{"formula": "monoclinic ScBiCa2O6", "sg": "P2_1/c, #14", "xc": "r2SCAN", "clamped-ion dielectric permittivity ε(∞)": 4.44, "ε0 − ε∞": 17.6, "optical index n": 2.11, "n_max − n_min": 0.023, "sub-gap reflectivity R": 0.127, "electronic polarizability [Å³ per formula unit]": 16.4}
{"formula": "MnAlO3", "sg": "P-1", "xc": "r2SCAN+U and HSE06", "clamped-ion dielectric permittivity ε(∞)": 4.26, "ε0 − ε∞": 7.87, "optical index n": 2.07, "n_max − n_min": 0.267, "sub-gap reflectivity R": 0.121, "electronic polarizability [Å³ per formula unit]": 5.86}
{"formula": "trigonal PdNa2C2", "sg": "P-3m1, #164", "xc": "r2SCAN", "clamped-ion dielectric permittivity ε(∞)": 6.55, "ε0 − ε∞": 4.08, "optical index n": 2.56, "n_max − n_min": 0.980, "sub-gap reflectivity R": 0.192, "electronic polarizability [Å³ per formula unit]": 13.9}
{"formula": "triclinic NiAsO3", "sg": "P1, #1", "xc": "r2SCAN+U and HSE06", "clamped-ion dielectric permittivity ε(∞)": 3.85, "ε0 − ε∞": 4.87, "optical index n": 1.96, "n_max − n_min": 0.061, "sub-gap reflectivity R": 0.106, "electronic polarizability [Å³ per formula unit]": 6.99}
{"formula": "weberite-type TaDy3O7", "sg": "C222_1, #20", "xc": "HSE06", "clamped-ion dielectric permittivity ε(∞)": 3.99, "optical index n": 2.00, "n_max − n_min": 0.040, "sub-gap reflectivity R": 0.111, "electronic polarizability [Å³ per formula unit]": 17.4}
{"formula": "rhombohedral Sn2O3", "sg": "R-3, #148", "xc": "HSE06", "clamped-ion dielectric permittivity ε(∞)": 4.19, "optical index n": 2.05, "n_max − n_min": 0.093, "sub-gap reflectivity R": 0.118, "electronic polarizability [Å³ per formula unit]": 10.3}
{"formula": "tetragonal Ag3F4", "sg": "I-42d, #122", "xc": "r2SCAN and HSE06", "clamped-ion dielectric permittivity ε(∞)": 4.59, "ε0 − ε∞": 8.40, "optical index n": 2.14, "n_max − n_min": 0.438, "sub-gap reflectivity R": 0.132, "electronic polarizability [Å³ per formula unit]": 12.3}
{"formula": "MgAl2O4", "sg": "Cmcm", "xc": "r2SCAN", "clamped-ion dielectric permittivity ε(∞)": 3.09, "ε0 − ε∞": 11.0, "optical index n": 1.76, "n_max − n_min": 0.024, "sub-gap reflectivity R": 0.075, "electronic polarizability [Å³ per formula unit]": 5.84, "lab value": "MgAl2O4 (Fd-3m): electronic permittivity 2.95 (square of refractive index, labelled sodium D line); MgAl2O4 (spinel, Fd-3m): refractive index 1.723 (at 589 nm)"}
{"formula": "tetragonal Ni4Ti2HfSb4", "sg": "I-42m, #121", "xc": "r2SCAN", "clamped-ion dielectric permittivity ε(∞)": 19.3, "ε0 − ε∞": 4.84, "optical index n": 4.39, "n_max − n_min": 0.033, "sub-gap reflectivity R": 0.395, "electronic polarizability [Å³ per formula unit]": 42.4}
{"formula": "monoclinic As2O3", "sg": "P2_1, #4", "xc": "r2SCAN and r2SCAN+rVV10", "clamped-ion dielectric permittivity ε(∞)": 3.71, "ε0 − ε∞": 3.41, "optical index n": 1.93, "n_max − n_min": 0.187, "sub-gap reflectivity R": 0.100, "electronic polarizability [Å³ per formula unit]": 9.03, "lab value": "As2O3 (claudetite): refractive index 1.92 (at 589 nm, anisotropic crystal); As2O3 (claudetite, P21/c): size of the birefringence 0.14 (greatest minus least index)"}
{"formula": "AgZrVO5", "sg": "C2/c", "xc": "HSE06", "clamped-ion dielectric permittivity ε(∞)": 4.14, "optical index n": 2.03, "n_max − n_min": 0.083, "sub-gap reflectivity R": 0.116, "electronic polarizability [Å³ per formula unit]": 14.1}
{"formula": "BaGd2Sc2O7", "sg": "P42/mnm", "xc": "HSE06", "clamped-ion dielectric permittivity ε(∞)": 4.08, "optical index n": 2.02, "n_max − n_min": 0.004, "sub-gap reflectivity R": 0.114, "electronic polarizability [Å³ per formula unit]": 20.1}